First-principles data

Crystal	Symmetry	Case	Theory	Result
(100) PbSr$_{4}$S$_{5}$ surface	I4/mmm, No. 139	film thickness 8.4 Å	optB86b-vdW	calculated electronic band gap 1.72 eV
IrCo2NiAl4	R-3m	Zn substituting for Al (next to 6 Al, 4 Co, 3 Ir and 1 Ni), 1 in 16	DFT-PBEsol	lattice parameter a 4.084 angstrom; cell parameter along the c axis 20.00 angstrom; mean distance between the dopant and its 14 nearest neighbours 2.685 angstrom; volume change per atom -0.033 %
(110) NiTiHf$_{2}$ surface	P4/mmm, No. 123	film thickness 6.6 Å	DFT-r2SCAN	mean nearest-neighbour distance 2.695 angstrom; extent of the slab's atomic coordinates along the surface normal 4.390 angstrom; closest atom–atom distance 2.597 angstrom
Nb$_{2}$B	Pnnm, No. 58	-	DFT-r2SCAN	mean atomic volume 14.9 Å³ per atom
(001) NiCa$_{2}$ surface	Cmcm, No. 63	film thickness 9.9 Å	DFT-HSE06	workfunction 2.70 eV
SnCuZr	P31m, No. 157	Cu$_\text{i}$[0] defect, 27-atom host supercell, chemical potentials taken from the elemental phases	MACE-MPA-0 (machine-learned potential)	ΔE$_{f}$ 1.37 eV
NaLuSeS	P2/m	-	PET-OMAD-S (machine-learned potential)	ΔH$_{mix}$ relative to NaLuSe$_{2}$ (R$\bar{3}$m) and NaLuS$_{2}$ (R$\bar{3}$m) 5.271 meV per atom
CuRb$_{2}$Cs$_{3}$Sb$_{2}$	R$\bar{3}$m, No. 166	-	DFT-r2SCAN	enthalpy of formation -0.50 eV/atom
Pd$_{3}$LaS$_{4}$	Pm$\bar{3}$n, No. 223	S$_\text{Pd}$[0] defect, 32-atom host supercell, chemical potentials taken from the elemental phases	DFT-r2SCAN	ΔE$_{f}$ 1.88 eV
(110) CuIr$_{8}$ surface	I4/mmm, No. 139	film thickness 11.4 Å	LDA (VWN)	DOS within ~0.2 eV of E$_{F}$ 1.317 states/eV per atom
Ca2CdAg	P4/mmm	-	DFT-r2SCAN	mean atomic volume 26.4 Å³ per atom
AgCo$_{4}$Ta	F$\bar{4}$3m, No. 216	Ag$_\text{Ta}$[0] defect, periodic cell with 24 atoms	PBEsol+DMFT	maximum long-time d-shell magnetic moment in the paramagnetic phase 0.627 μB; maximum short-time (τ = 0) d-shell moment 1.548 μB